| Crystal | Space group | Case | Theory | Remark | Result |
|---|---|---|---|---|---|
| amorphous oxide with a metal composition of In:Ga:Zn = 4:1:1 | - | O atom (neighbours Ga at 1.89 Å (which has 5 O), In at 2.27 Å (5 O), In at 2.28 Å (6 O), In at 2.34 Å (7 O)), quenched sample no. 6, free of defects, convolved with a 1 eV broadening function, energies calibrated on the observed peak of ZnO | LAK with a full core hole on r2SCAN geometries | not checked against measurements; a learned potential made the glass | O K-edge XAS peak cross-section (1st of 2 peaks) 1.10 Mb; σ<sub>peak</sub> (O K-edge, 2nd of 2 peaks) 0.80 Mb |
| gas-phase abstraction WH2Cp2 + F → WHCp2 + HF | - | - | PW6B95-D3(BJ)//ωB97X-D3(BJ) | the same calculation in ωB97M-V missed its lab check on activation energies; strong spin-orbit coupling is left out | 298 K activation enthalpy for the doublet channel measured from the separated-reactant asymptote -189.4 kJ mol⁻¹ |
| fluorinated monoclinic HfO<sub>2</sub>(-111) surface (18.3 F/nm²) | - | surface O atom (bonded to 2 Hf; 3.5 Å below the adsorbate-free surface's top heavy atom) beside intact adsorbed Si(OEt)4, coverage = 0.76/nm2 | r2SCAN on r2SCAN+rVV10 geometries | the surface is metastable, as it has a lower form; a bond of the surface opens | initial-state Bader charge of O (no core hole) -1.20 e; O Bader charge (core-hole state, incl. hole charge) -0.73 e |
| amorphous gallium-zinc oxide (2:1 Ga:Zn) | - | O atom (bonded to 3 Ga; 2.46 Å from the defect) at interstitial H (charge -1; as a hydroxyl; nearest metals Ga at 2.4 Å, Ga at 2.6 Å, Ga at 2.8 Å, Ga at 2.9 Å and Ga at 3.1 Å) | HSE06 on r2SCAN geometries | such values missed their lab check; a learned potential made the glass; metals trap two of the electrons | nuclear quadrupole coupling constant C_Q of ¹⁷O 4.33 MHz |
| α-quartz SiO<sub>2</sub> | - | Cu interstitial next to an Al-for-Si substitution (Cu<sub>i</sub>–Al<sub>Si</sub>), charge state +1, C1 symmetry | r²SCAN | - | ⟨d(Al–O)⟩ over 2 O neighbors of the defect Al 1.684 Å; net integrated spin magnetization 1 μ_B |
| fluorinated rutile SnO<sub>2</sub>(110) slab with 9.3 surface F per nm² | - | reaction Sn* + 4 F* + 4 CH3SH(g) → Sn vacancy + Sn(SCH3)4(g) + 4 HF(g) at a top Sn atom (originally bonded to 5 O and 1 F), surface area of 1.29 nm² per cell | rev-vdW-DF2//r2SCAN+rVV10 | r2SCAN+rVV10 missed its lab check on which materials etch; sensitive to the slab's thickness | net reaction energy per atom removed 3.96 eV |
| Ga vacancy near the interface of an Al<sub>2</sub>SiO<sub>5</sub> layer on a GaN(0001) substrate | - | 1.5 Å into the GaN from interface 2, the N face, (000-1), of GaN against Al2SiO5, at a site bonded to 4 N, Fermi level at the VBM of GaN, against α-Ga | HISS | one site in one model; not converged with the cell's size; a hybrid's energy for a metal is a doubtful reference; not checked against measurements | defect formation energy in charge state -3 14.95 eV |
| diamond-cubic Ge | Fd-3m | Pd on Ge's site, at the measured lattice, charge 0, atom: Ge with 1 Pd at 2.41 Å and 3 Ge at 2.45 to 2.48 Å, 2.4 Å from the defect | r2SCAN ΔSCF | such values missed their lab check; the ground state's spin is unsure; one k-point can split like atoms by about 0.3 eV; less sure, as charge may have moved towards the hole | E<sub>B</sub>(Ge 2p) − E<sub>B</sub>(Ge 2p, perfect crystal) -0.19 eV; final-state contribution to the Ge 2p core-level shift relative to the perfect crystal -0.17 eV |
| TS1 for Hf–O cleavage by HCl in the HfO<sub>2</sub> cluster model Hf(OH)F<sub>2</sub>-OHf(OH)<sub>3</sub> in aqueous solution | - | 3 further explicit waters, etchant at 1 mol/L, its parts already together, a path on which the metal first binds the new group; at this point: Hf-Cl forms | ωB97M-V/SMD//B3LYP-D4 | - | WBI(Hf–O_leaving) 0.55; IAO charge on the central Hf atom 1.88 e; IAO atomic charge on the departing O atom -0.81 e; Wiberg index for the partially formed Hf-Cl bond 0.14 |
| Si<sub>30</sub>B<sub>8</sub>O<sub>72</sub> glass (a borosilicate with cation ratio B:Si = 4:15) | - | reaction Si-O + HCl → Si-Cl + H-O of one molecule with one Si-O bond, one site selected for a low-lying product, d(Si–O) = 1.63 Å, ∠Si–O–B = 137°, attacked Si with 4 O neighbors, leaving O with 1 B and 1 Si | transition-state theory on r2SCAN+rVV10 | not checked against measurements; the glass is a bond-switching model; rough, as the saddle's unstable mode wasn't resolved; no tunnelling or back reaction | decadic logarithm of the kinetic prefactor in s⁻¹ with the zero-point vibrational term at 900 °C 12.3 |
| amorphous Ga-Zn oxide (Ga:Zn = 1:1) | - | Ga atom (bonded to 5 O; 3.69 Å from the defect) at interstitial H (charge -1; as H on metal; nearest metals Zn at 1.7 Å, Zn at 1.7 Å, Ga at 3.1 Å, Ga at 3.2 Å and Ga at 3.4 Å) | r²SCAN | not checked against measurements; a learned potential made the glass; usually not the lowest form at this charge; without the cell's charged background, about 0.2 eV higher per unit of positive charge; with the core hole its sign may differ | initial-state gallium 1s core-electron binding energy minus its mean value in the film without defects 0.03 eV; change in the atom's initial-state Ga 1s binding energy on introducing the defect -0.14 eV |
| clean (001) face of TiSi<sub>2</sub> in the C54 structure | - | surface Ti atom (bonded to H and 8 Si; 0.1 Å below the adsorbate-free surface's top heavy atom) beside reacted AlHMe2 (split into C2H6Al (on Si and Ti) and H (on Si and Ti)), coverage = 0.64/nm2 | RPBE ΔSCF on r2SCAN+rVV10 geometries | its lab check passed, but had no case like this; the thin slab distorts; the surface is metastable, as it has a lower form; its calibration, in a metal, may not carry over; other products may be lower | Ti 2p3/2 core-level binding energy (CLBE, Fermi-level reference, aligned to one measured peak) 453.72 eV |
| (100)-oriented anatase TiO<sub>2</sub>/HfO<sub>2</sub> superlattice | - | 2 and 2 cation planes in turn, stress-free, space group P2/c, the ideal anatase cell's axes, single domain at 0 K and fixed strain | PBEsol | the same calculation in r2SCAN+rVV10 missed its lab check; functionals give different space groups | orientationally averaged static dielectric constant 37.3; cross-plane static dielectric constant κ 24.8; ε<sub>s</sub> along a 24.8; b-axis static dielectric constant 60.8; c-axis static dielectric constant 26.3 |
| silicon nitride wet-etch step in which aqueous HF with HCl breaks the Si-N bond of the model cluster Si(NH<sub>2</sub>)(OH)<sub>2</sub>-NH<sub>2</sub> | - | with 3 extra water molecules treated explicitly, 1 mol L⁻¹ preassembled etchant, via an associative pathway | DLPNO-CCSD(T)/CBS//B3LYP-D4 plus ωB97M-V/SMD solvation | this method missed its lab check; the change with temperature is unreliable; ωB97M-V's Si-N barriers are far below those from measured etch rates | log10 of the per-bond transition state theory rate in s⁻¹ at 80 °C with 1 M preformed etchant complex 6.7 |
| amorphous In-Zn oxide (In:Zn = 1:2) | - | O atom (bonded to 2 In and 2 Zn at 1.94 to 2.20 Å), defect-free, quenched sample 6 | LAK on r2SCAN geometries | such values missed their lab check; a learned potential made the glass | nuclear quadrupole coupling constant C_Q of ¹⁷O -1.87 MHz |
| protonolysis reaction BCl<sub>3</sub>(g) + CH<sub>3</sub>CH<sub>2</sub>OH(g) → BCl<sub>2</sub>OCH<sub>2</sub>CH<sub>3</sub>(g) + HCl(g) | - | - | r2SCAN-D4//ωB97X-D3(BJ) | - | H(products) − H(reactants) at 298 K -68.0 kJ mol⁻¹ |
| Si-I | - | Cl interstitial next to a substitutional Sn impurity (Cl<sub>i</sub>–Sn<sub>Si</sub>), total magnetic moment 0 μB for q = +1 and 1 μB for q = 0 | HISS | the pair isn't bound at some charges; this method missed its lab check | (+/0) level relative to the valence band maximum 1.37 eV; (+/0) level's depth below the conduction band minimum 0.05 eV |
| fivefold site of CrF<sub>3</sub>(01-12) | - | reaction Cr(CH3)* + 2 F* → Cr vacancy + CrF2(CH3)(g) at a top Cr atom (originally bonded to 5 F), surface area of 1.27 nm² per cell | HSE06-D3(BJ)//r2SCAN+rVV10 | not checked against measurements; includes a rearrangement of the surface | etch product desorption energy 5.34 eV |
| homogeneous gas reaction OsO<sub>4</sub> + N<sub>2</sub>H<sub>4</sub> → OsO<sub>3</sub>(NH<sub>2</sub>NH)(OH) (addition route) | - | - | r2SCAN-D4//ωB97X-D3(BJ) | not checked against measurements; a species has a lower, rearranged form | H(products) − H(reactants) at 298 K 28.2 kJ mol⁻¹ |
| cubic TiN | Fm-3m | Cr-for-Ti substitution (CrTi) | RPBE on r2SCAN geometries | not checked against measurements | Cr impurity formation energy, referenced to bulk Cr and bulk Ti 2.59 eV |
| amorphous oxide with a metal composition of In:Ga:Zn = 1:3:2 | - | Zn atom (bonded to 5 O; 3.43 Å from the defect) at an O vacancy (charge +2; the missing O was bonded to 2 Ga and 1 Zn; nearest metals Ga at 1.9 Å, Zn at 2.6 Å, Ga at 2.6 Å, Ga at 3.3 Å and Zn at 3.4 Å) | HSE06 on r2SCAN geometries | such values missed their lab check; a learned potential made the glass | ⁶⁷Zn NMR quadrupolar coupling parameter C_Q -35.0 MHz |
| cubic Al | Fm-3m | randomly distributed I_Al substitutional defects, defect-to-lattice-site ratio 5.8:100 | PBEsol | the lattice partly rebuilt itself on relaxing; a cell changed shape, which a film might not allow | g(E<sub>F</sub>), electronic density of states per atom at the Fermi level 0.41 states/(eV atom) |
| reaction SiCl<sub>4</sub>* → SiCl<sub>3</sub>* + Cl* on Ru/Si-terminated CsCl-type RuSi(110) with 3.1 PF<sub>3</sub> per nm² preadsorbed | - | in-plane cell area 0.97 nm² | harmonic transition-state theory on rev-vdW-DF2 | this method missed its lab check on clean surfaces' barriers; DFT didn't follow the whole path; may be too fast, as any rise to the separated fragments isn't counted | log₁₀ of the forward rate constant k<sub>f</sub> (s⁻¹) at 200 °C 1.8; log₁₀ of the forward rate constant k<sub>f</sub> (s⁻¹) at 300 °C 3.6; log₁₀ of the forward rate constant k<sub>f</sub> (s⁻¹) at 400 °C 4.8; log10 of the reactive sticking probability at 300 °C, assuming no blocking by the layer -8.6 |
| elementary step Al(CH<sub>3</sub>CH(CH<sub>2</sub>)CH<sub>3</sub>)2* + NiCl<sub>2</sub>* → Al(CH<sub>3</sub>CH(CH<sub>2</sub>)CH<sub>3</sub>)2Cl* + NiCl* over NiAl(100) with Al termination | - | - | harmonic transition-state theory on RPBE//rev-vdW-DF2 | - | lg(k<sub>f</sub>/s⁻¹) at 200 °C, site-normalised, unit coverages 6.4; lg(k<sub>f</sub>/s⁻¹) at 300 °C, site-normalised, unit coverages 7.5; lg(k<sub>f</sub>/s⁻¹) at 400 °C, site-normalised, unit coverages 8.3; log10(k<sub>rev</sub>/s⁻¹) at 300 °C, per site at unit coverages 8.6 |